DFT results

amorphous In-Ga oxide (In:Ga = 1:2), O atom (neighbours Ga at 1.85 Å (which has 4 O), Ga at 1.86 Å (4 O), In at 2.11 Å (5 O)), defect-free, quenched sample 8, 1 eV broadening, energy scale calibrated to ZnO's measured peak / r2SCAN with a full core hole (remark: such values missed their lab check; a learned potential made the glass) / leading-edge position of the O K-edge XAS at σ<sub>abs</sub> = 0.25 Mb: 532.82 eV / E<sub>centroid</sub> (O K-edge XAS, 528–548 eV): 538.70 eV / 1st peak energy in O K-XANES (of 4 peaks): 534.7 eV / O K-edge absorption peak energy (2nd of 4 peaks): 537.1 eV / O K-edge absorption peak energy (3rd of 4 peaks): 542.5 eV / energy of the 4th of 4 peaks in the oxygen K-edge X-ray absorption spectrum: 547.0 eV
non-crystalline In–Ga–Zn oxide with [In]:[Ga]:[Zn] = 1:3:2, mean spectrum of 8 random O atoms, quenched sample no. 8, free of defects, convolved with a 1 eV broadening function, energies calibrated on the observed peak of ZnO / LAK with a full core hole on r2SCAN geometries (remark: such values missed their lab check; a learned potential made the glass) / leading-edge position of the O K-edge XAS at σ<sub>abs</sub> = 0.25 Mb: 532.38 eV / E<sub>centroid</sub> (O K-edge XAS, 528–548 eV): 538.60 eV / 1st peak energy in O K-XANES (of 3 peaks): 534.9 eV / O K-edge absorption peak energy (2nd of 3 peaks): 537.9 eV / O K-edge absorption peak energy (3rd of 3 peaks): 545.1 eV
Ga-Zn-O in the amorphous phase (Ga:Zn at. ratio 1:1), O atom (neighbours Zn at 1.90 Å (which has 5 O), Zn at 1.94 Å (4 O), Zn at 1.95 Å (4 O)), quenched sample no. 5, free of defects, convolved with a 1 eV broadening function, energies calibrated on the observed peak of ZnO / r2SCAN with a full core hole (remark: such values missed their lab check; a learned potential made the glass) / leading-edge position of the O K-edge XAS at σ<sub>abs</sub> = 0.25 Mb: 531.66 eV / E<sub>centroid</sub> (O K-edge XAS, 528–548 eV): 538.44 eV / 1st peak energy in O K-XANES (of 3 peaks): 534.7 eV / O K-edge absorption peak energy (2nd of 3 peaks): 537.5 eV / O K-edge absorption peak energy (3rd of 3 peaks): 540.4 eV
low-density amorphous InGaZnO<sub>4</sub> (5.24 g/cm³), O atom (neighbours Ga at 1.83 Å (which has 4 O), Zn at 1.93 Å (4 O), Zn at 1.95 Å (4 O)), quenched sample no. 8, free of defects, convolved with a 1 eV broadening function, energies calibrated on the observed peak of ZnO / r2SCAN with a full core hole (remark: such values missed their lab check; a learned potential made the glass) / leading-edge position of the O K-edge XAS at σ<sub>abs</sub> = 0.25 Mb: 532.35 eV / E<sub>centroid</sub> (O K-edge XAS, 528–548 eV): 538.63 eV / 1st peak energy in O K-XANES (of 2 peaks): 534.8 eV / O K-edge absorption peak energy (2nd of 2 peaks): 546.2 eV
In-Ga-O in the amorphous phase (In:Ga at. ratio 1:1), O atom (neighbours In at 2.22 Å (which has 5 O), In at 2.24 Å (5 O), Ga at 2.24 Å (5 O), In at 2.30 Å (5 O); 2.42 Å from the defect) at an O vacancy (charge +2; the missing O was bonded to 2 In and 1 Ga; nearest metals In at 1.9 Å, In at 2.3 Å, Ga at 2.6 Å, Ga at 3.1 Å and In at 3.2 Å), spectrum broadened by 1 eV, photon energies calibrated using the experimental ZnO peak / r2SCAN with a full core hole (remark: such values missed their lab check; a learned potential made the glass) / leading-edge position of the O K-edge XAS at σ<sub>abs</sub> = 0.25 Mb: 531.21 eV / E<sub>centroid</sub> (O K-edge XAS, 528–548 eV): 537.88 eV / 1st peak energy in O K-XANES (of 2 peaks): 532.4 eV / O K-edge absorption peak energy (2nd of 2 peaks): 535.6 eV
In<sub>2</sub>O<sub>3</sub> in the amorphous phase, O atom (neighbours In at 2.13 Å (which has 6 O), In at 2.19 Å (6 O), In at 2.25 Å (6 O), In at 2.28 Å (6 O)), quenched sample no. 7, free of defects, convolved with a 1 eV broadening function, energies calibrated on the observed peak of ZnO / r2SCAN with a full core hole (remark: such values missed their lab check; a learned potential made the glass) / leading-edge position of the O K-edge XAS at σ<sub>abs</sub> = 0.25 Mb: 531.43 eV / E<sub>centroid</sub> (O K-edge XAS, 528–548 eV): 538.12 eV / 1st peak energy in O K-XANES (of 2 peaks): 533.3 eV / O K-edge absorption peak energy (2nd of 2 peaks): 537.9 eV
non-crystalline In–Ga–Zn oxide with [In]:[Ga]:[Zn] = 2:3:1, O atom (neighbours Ga at 2.02 Å (which has 5 O), In at 2.11 Å (4 O), In at 2.14 Å (5 O); 2.54 Å from the defect) at an O vacancy (charge 0; the missing O was bonded to 2 In and 2 Ga; nearest metals Ga at 1.6 Å, In at 2.0 Å, In at 2.2 Å, Ga at 2.2 Å and Zn at 3.5 Å), spectrum broadened by 1 eV, photon energies calibrated using the experimental ZnO peak / LAK with a full core hole on r2SCAN geometries (remark: such values missed their lab check; a learned potential made the glass) / leading-edge position of the O K-edge XAS at σ<sub>abs</sub> = 0.25 Mb: 530.89 eV / E<sub>centroid</sub> (O K-edge XAS, 528–548 eV): 538.26 eV / 1st peak energy in O K-XANES (of 3 peaks): 533.7 eV / O K-edge absorption peak energy (2nd of 3 peaks): 539.7 eV / O K-edge absorption peak energy (3rd of 3 peaks): 545.7 eV